First-principles data

r2SCAN run on hexagonal ThRh₂Ga in #194 finished: 6d-projected electron count per Th site in the occupied bands = 2.6, normalized first moment of the occupied Th 6d projected density of states about E_F = -2.74 eV, 5f-projected electron count per Th site in the occupied bands = 0.6, normalized first moment of the occupied Th 5f projected density of states about E_F = -2.11 eV, 4d-projected electron count per Rh site in the occupied bands = 8.3, normalized first moment of the occupied Rh 4d projected density of states about E_F = -2.54 eV
r2SCAN run on cubic Y₃SnB in #221 finished: 4d-projected electron count per Y site in the occupied bands = 1.9, normalized first moment of the occupied Y 4d projected density of states about E_F = -1.77 eV, 5s-projected electron count per Sn site in the occupied bands = 1.4, normalized first moment of the occupied Sn 5s projected density of states about E_F = -7.14 eV, 5p-projected electron count per Sn site in the occupied bands = 3.3, normalized first moment of the occupied Sn 5p projected density of states about E_F = -1.85 eV
r²SCAN+U run on tetragonal NiPtSbO₆ in #102 finished: 5p-projected electron count per Sb site in the occupied bands = 1.0, normalized first moment of the occupied Sb 5p projected density of states about E_F = -5.57 eV, 2p-projected electron count per O site in the occupied bands = 5.0, normalized first moment of the occupied O 2p projected density of states about E_F = -3.61 eV
r2SCAN run on tetragonal La₄YAg₅ in #123 finished: 4d-projected electron count per Ag site in the occupied bands = 9.7, normalized first moment of the occupied Ag 4d projected density of states about E_F = -5.09 eV
r2SCAN run on LaMg11Ag in C2/m finished: 5d-projected electron count per La site in the occupied bands = 3.2, normalized first moment of the occupied La 5d projected density of states about E_F = -1.18 eV, 4f-projected electron count per La site in the occupied bands = 0.1, normalized first moment of the occupied La 4f projected density of states about E_F = -0.88 eV, 4d-projected electron count per Ag site in the occupied bands = 9.9, normalized first moment of the occupied Ag 4d projected density of states about E_F = -5.24 eV
r2SCAN run on tetragonal Ti₅GaTe₂ in #140 finished: 5s-projected electron count per Te site in the occupied bands = 1.6, normalized first moment of the occupied Te 5s projected density of states about E_F = -13.31 eV, 5p-projected electron count per Te site in the occupied bands = 4.3, normalized first moment of the occupied Te 5p projected density of states about E_F = -5.22 eV
r²SCAN+rVV10 run on Y4MnSe7 in Cm finished: 4d-projected electron count per Y site in the occupied bands = 1.8, 3d-projected electron count per Mn site in the occupied bands = 5.3, normalized first moment of the occupied Mn 3d projected density of states about the VBM = -2.78 eV, 4p-projected electron count per Se site in the occupied bands = 4.8, normalized first moment of the occupied Se 4p projected density of states about the VBM = -2.43 eV
r²SCAN+rVV10 run on triclinic C₁₃H₁₁N₃O₂Os in #2 finished: 2p-projected electron count per N site in the occupied bands = 3.5, normalized first moment of the occupied N 2p projected density of states about the VBM = -5.24 eV, 1s-projected electron count per H site in the occupied bands = 0.6, normalized first moment of the occupied H 1s projected density of states about the VBM = -6.15 eV